Within HSE06 hybrid DFT, a vacancy on the Al sublattice adjacent to Zn on the Al site in wurtzite aluminum nitride (No. 186) (N↑ − N↓ equivalent to 3 μB at q = +1 and 2 μB at q = 0) (remark: the same atoms are lower as another defect; the spin is unsure; may be a broken-symmetry spin state; such energies were too low in their lab check) is found to have a vertical emission energy if radiative (electron capture at charge +1) of 4.34 eV and a vertical photoionization energy (hole release from charge +1) of 1.25 eV.
Within RPBE//rev-vdW-DF2, the reaction Mo(PhEt)2* → Mo(PhEt)* + PhEt* on Mo(110) precovered with 9.1 CO per nm² (1.75 nm² cell, PhEt: ethylbenzene) (remark: the path may rise further; any barrier to entering the layer is left out; only an estimate, as no saddle converged) is found to have an energy of the transition state relative to the gas-phase reactant of 2.89 eV.
Within ωB97X-D3(BJ), the reactant complex of the gas-phase protolysis Mo(NH2)Cl4 + NH3 → Mo(NH2)2Cl3 + HCl (doublet) is found to have an entropy at 298 K and 1 bar relative to the separated reactants of -144.6 J/(mol K), a total Hirshfeld charge on the first reactant's atoms of -0.21 e and a net spin population on the first reactant's atoms of 0.98.
The etch step (*Ge)2(*GeBr)GeBr + NH3(g) → (*Ge)2(*GeBr)Ge(NH2) + HBr(g) (NH3 replacing Br) on germanium (100) surface in the 2×1 reconstruction with one bromine atom at each end of every dimer (in-plane cell area of 1.28 nm²) was studied in r2SCAN+rVV10 (remark: this method missed its lab check on barriers; a higher saddle may lie on the way; no saddle was found), where its activation barrier (from the adsorbed state) equals 0.98 eV and its overall barrier (largest rise from any state to a later one, desorption included) equals 0.98 eV.
The band of the Si-O stretch of O bonded to Ge and Si (mixed with the Ge-O stretch of O bonded to Ge and Si; one mode per cell) at the reacting site after the step Ge-O-H* + Hf(NMe2)4 → Ge-O-Hf(NMe2)3* + HNMe2 (earlier: GeCl4 binds at O-H and loses Cl as HCl, then H2O replaces the grafted group's Cl with OH, releasing HCl (three times)) on low-cristobalite SiO2(101) (single-silanol coverage: 4.9 nm⁻²) (simulation cell of 1.6 nm²) was studied in rev-vdW-DF2 (remark: such values missed their lab check in r2SCAN+rVV10; the product may have lower forms), where its harmonic wavenumber equals 1045 cm-1.
A C atom (in C8H12Pt; bonded to 3 C) of reacted Pt(MeCp)Me3 (split into C9H15Pt (on N and Si) and H (on N)) on bare β-Si3N4(0001) (coverage 0.67 per nm²) was studied in r2SCAN ΔSCF on r2SCAN+rVV10 geometries (remark: not checked against measurements; the surface is metastable, as it has a lower form; other products may be lower), where its initial-state part of the C 1s shift (relative to C bonded to 3 C and Pt in gaseous Pt(MeCp)Me3) equals 1.27 eV.
the aqueous oxidation of the Al-P bond of AlCl2(H2O)-PH2 (a cluster model of AlP) by H2O2 (3 further explicit waters, etchant at 1 mol/L, multistep oxidation) was studied in PBE0-D3(BJ)/SMD//B3LYP-D4 (remark: this method missed its lab check; includes the metal's uptake of water; the metal may hold too few waters), where its Gibbs energy of the third intermediate relative to the separated reactants (with the bond whole and a new group other than water on the metal, 25 °C) equals -44.2 kJ/mol, its Gibbs energy of the fourth transition state relative to the separated reactants (P-O forms, Al-P breaks, O-O breaks and 2 H transfers, 25 °C) equals 15.6 kJ/mol and its Gibbs energy of the product complex relative to the separated reactants (25 °C) equals -420.5 kJ/mol.
wurtzite-type AlN containing Hf at 6.25% of cation sites and charge-balancing cation vacancies at 2.08% of cation sites ((0001) layer, -3% biaxial strain, one quasi-random Al44Hf3N48 structure, lowest polarization-inversion path found with no constraint on the path, 48 formula units) was studied in r2SCAN+rVV10 (remark: not checked against measurements), where its switching barrier equals 83.8 meV per formula unit.